Simulation summary

hydroxylated α-cristobalite SiO2(101) with 4.9 single silanols per nm², reaction O-Hf(OiPr)3* + H2O → O-Hf(OH)(OiPr)2* + iPrOH (co-reactant's ligand exchange; following O-H* + Hf(OiPr)4 → O-Hf(OiPr)3* + iPrOH; the grafted Hf is bonded to one O and one OH of the surface), slab model with a 1.63 nm² lateral cell | ωB97M-V//r2SCAN+rVV10 (remark: not checked against measurements; the reference surface relaxed to a lower form) | adsorption energy prior to reaction, negative for binding: -0.87 eV | reaction energy with both reactants and products at infinite separation: 0.20 eV | energy of the adsorbed products relative to the separated reactants, before desorption: -0.73 eV | energy of desorption of the gaseous product: 0.92 eV
polar orthorhombic (Pca21) ZrO2, clamped to the polar phase's (111) plane at +3% biaxial strain, in its own lowest orientation | r2SCAN+rVV10 | effective coordination number of zirconium: 6.5 | d_mean(Zr), bond length: 2.153 Å | effective coordination number of oxygen: 3.3 | d_mean(O), bond length: 2.154 Å
the transition state of the gas-phase oxygen transfer Ru(chd)(CO)2 + N2O → RuO(chd)(CO)2 + N2, singlet path; chd: 1,3-cyclohexadiene | ωB97X-D3(BJ) | r(N–O) for the bond being broken: 1.58 Å | Mayer bond order of the breaking N–O bond: 0.62 | incipient Ru–O bond distance: 2.01 Å | Ru–O Mayer bond order (forming bond): 0.66
gaseous Ni(MeCp), name: (methylcyclopentadienyl)nickel | ωB97M-V//ωB97X-D3(BJ) | IP_vert: 6.68 eV
H2* + Cl* → HCl* + H* on Mo(321) | RPBE//rev-vdW-DF2 (remark: not checked against measurements) | reaction energy with each species adsorbed separately: 1.69 eV
bixbyite In2O3(111) ALD starting surface with 3.4 bridging hydroxyls (OH) per nm², reaction O-H* + ZnCl2 → O-ZnCl* + HCl (first ligand exchange), slab model with a 1.78 nm² lateral cell | HSE06-D3(BJ)//r2SCAN+rVV10 (remark: r2SCAN+rVV10 missed its lab check on barriers) | Ea (relative to the adsorbed state): 2.31 eV | saddle-point energy relative to the separated reactants: -0.28 eV | reverse activation energy from an intermediate: 0.49 eV | overall kinetic barrier for reaction and desorption (largest cumulative climb between any state and a later one): 2.44 eV
the reaction CH3I* → CH3* + I* on Ni/Si-terminated NiSi(111) | harmonic transition-state theory on r2SCAN+rVV10//rev-vdW-DF2 (remark: the same calculation in rev-vdW-DF2 missed its lab check on barriers) | log10 kf(200 °C) in s⁻¹: 5.7 | log10 kf(300 °C) in s⁻¹: 6.9 | log10 kf(400 °C) in s⁻¹: 7.7 | log10(k_rev/s⁻¹) at 300 °C, per site at unit coverages: -13.9 | log10 of the probability of reaction per surface impingement from the gas at 300 °C: -2.3
clean Cu(111) surface, reaction SiMe2(C2H4CF3)(NMe2) → C7H15F3NSi* + H* (by C-H scission; SiMe2(C2H4CF3)(NMe2) = (dimethylamino)dimethyl(3,3,3-trifluoropropyl)silane), 0.88 nm² of surface per supercell | r2SCAN+rVV10 (remark: crowded by its periodic images) | Bader charge of the reacting Cu atom at the transition state: 0.07 e | Bader charge of the reacting C atom at the transition state: 0.58 e | Bader charge of the reacting H atom at the transition state: -0.29 e